First-principles data

At the r2SCAN+rVV10 level, the reaction C3H9OSi* + H2 → C3H10OSi + H* at a full inhibitor layer of (dimethylamino)trimethylsilane (bound by SiMe3(NMe2) + H* → SiC3H9* + C2H7N; 3.9 per nm²) on amorphous Ta2O5 surface with an OH density of 4.7 nm⁻² (surface cell area 1.27 nm²) (remark: one patch of a glass that a learned potential made; the slab has a lower form) shows a ZPE correction to the transition-state energy, relative to the separated reactants of 0.13 eV.

At the RPBE//rev-vdW-DF2 level, CH2CHCHC* → CHCHCHC* + H* on Ir(211) shows an intrinsic activation energy of the surface step, from the adsorbed reactant of 0.50 eV.

According to DFT-PBEsol, TiO2 with a rutile-type crystal structure ((100) film clamped to the lattice of SnO2, space group Pnn2) (remark: not checked against measurements) has a lowest zone-centre optical mode frequency (24-atom cell, LO–TO splitting neglected) of 52 1/cm and a highest Γ-point optical phonon frequency (24-atom cell, without LO-TO splitting) of 838 1/cm.

At the HSE06//r2SCAN+rVV10 level, the reaction O(surface) + 2 HCl(g) → 2 Cl(surface) + H2O(g) on initially bare Y2O3(111) slab in the bixbyite structure with 6.2 O/nm² removed and 2 Cl added in place of each (1.94 nm² supercell) (remark: not checked against measurements; a rebuilt layer, which a real surface needn't reach) shows an average reaction energy from zero to this coverage of -1.97 eV and a mean differential reaction energy over the coverage step from 4.6 per nm² to this coverage of -0.78 eV.

At the PBE0-D3(BJ) on r2SCAN+rVV10 geometries level, one H2O molecule in amorphous phase of Al2O3 (at the migration bottleneck of one glass model, centred 1.7 Å from the nearest atom before gas insertion, tightest contact 1.87 Å from guest H to host O) (remark: not checked against measurements; a learned potential made the glass; for the intact gas, which may also react with the glass; the gas reacts beyond the saddle; a lower path may be missing) shows a permeation activation energy EP (maximum along the most favorable pathway through the glass, measured from the free gas) of 2.04 eV and an activation energy for diffusion, from the most stable site to the top of the easiest path through the glass of 3.22 eV.

At the DFT-r2SCAN level, Ni8Bi8SI (space group P4) (r2SCAN-optimized geometry) shows a ballistic conductance per unit area across the (001) plane of 0.432 ×10¹⁵ S/m², a ballistic conductance per unit area across the (100) plane of 0.138 ×10¹⁵ S/m², a ballistic conductance per unit area across the (110) plane of 0.147 ×10¹⁵ S/m², a ballistic conductance per unit area across the (101) plane of 0.402 ×10¹⁵ S/m² and a ballistic conductance per unit area across the (111) plane of 0.378 ×10¹⁵ S/m².

At the rev-vdW-DF2 level, the reaction cyclo[CCHCHCHCHCH]* → cyclo[CCCHCHCHCH]* + H* on Si-terminated TiSi(210) (axes b < c < a) shows a length of the breaking C-H bond in the transition state of 1.68 Å, an absolute value of the transition-state imaginary frequency, frozen slab of 997 1/cm, a q_Bader(ads) at the TS of -1.40 e and a ZPE correction to Ea,fwd of -0.17 eV.

At the r2SCAN+rVV10 level, the band of the C-C stretch of CH3 bonded to C (mixed with the skeletal bend at Ru bonded to C and 9 Ru; one mode per cell) at the reacting site before the step Et* + H* → C2H6 (earlier: C2H6 dissociates at a bond to H) on Ru(0001) (clean) (1.0 nm² surface cell) shows an average bond length for the stretching mode of 1.535 Å, a Cartesian interatomic force constant along the bond of 15.5 eV/Å² and a contribution of the assigned motion to the band of 61 %.

According to r2SCAN+rVV10, SiCl4 on the hydroxylated (001) facet of anatase-phase TiO2 carrying 4.7 terminal OH groups per nm² (molecular adsorbate, areal density 0.78 nm⁻²) (remark: the real surface's reconstruction is left out) has a net QTAIM charge of the adsorbate of 0.14 e and a change in vacuum level on adsorption of 0.18 eV.

According to DFT-HSE06, a carbon self-interstitial (C_i) in 4H-SiC (net magnetization 0 μB (q = +2), 1 μB (q = +1)) (remark: from an extrapolated curve; such barriers missed their lab check, and real ones can be far lower) has a classical barrier for electron capture at charge state +2 (configuration-coordinate diagram) of 1.57 eV.

According to harmonic transition-state theory on RPBE//rev-vdW-DF2, the reaction Si2H6* + F* → SiH3SiH2* + HF* on Si-terminated TaSi2(10-12) (remark: a lower path, on which other bonds change too, may exist; a much lower path may exist) has a log10 of the reverse reaction rate per site in s⁻¹ at unit coverages and 300 °C of 1.1.

At the r2SCAN+rVV10 level, Ba-doped polar orthorhombic HfO2 (Pca2₁) with Ba on 3.12% of cation sites and charge-compensating vacancies on 1.56% of O sites ((111) thin film, -2% epitaxial strain, one Hf31BaO63 SQS supercell, lowest unconstrained path found for ferroelectric switching of 32 f.u.) (remark: not checked against measurements) shows a polarization switching barrier of 29.5 meV per formula unit.

At the ωB97X-D3(BJ) level, gaseous Al(CH3)2I shows a dipole moment of 2.25 D.

According to r2SCAN+rVV10, one Cl2 molecule in amorphous phase of SiO2 (at the top of the barrier for crossing a ring of 8 Si and 8 O at one periodic cell's bottleneck, centred 2.08 Å from the nearest atom of the undisturbed structure, closest gas–glass contact Cl–O 2.78 Å) (remark: a learned potential made the glass) has a highest harmonic vibrational wavenumber of the guest in the rigid glass of 540 1/cm, a 2nd largest harmonic wavenumber of the guest species with the host immobilized of 250 1/cm, a 3rd highest harmonic frequency from the guest-only partial Hessian of 170 1/cm, a harmonic wavenumber ν̃ of the 4th highest guest mode in a rigid glass matrix of 160 1/cm and a harmonic wavenumber ν̃ of the 5th highest guest mode in a rigid glass matrix of 150 1/cm.

At the binary-encounter-Bethe (BEB) theory on Hartree-Fock orbitals with an ωB97M-V threshold level, gaseous Sn(allyl)Me3 (name: (allyl)trimethyltin) (remark: not checked against measurements) shows a peak electron-impact total ionization cross section (TICS) of 20.3 Å² and an electron energy at which the ionization cross section peaks of 70 eV.

According to CCSD(T)//ωB97X-D3(BJ), the gas-phase dissociative electron attachment e⁻ + ZrF → Zr⁻ + F (remark: not checked against measurements; a ground state's spin is unsure; an atom's spin-orbit lowering may be too small) has a thermodynamic energy threshold E_thr at 0 K of 6.12 eV.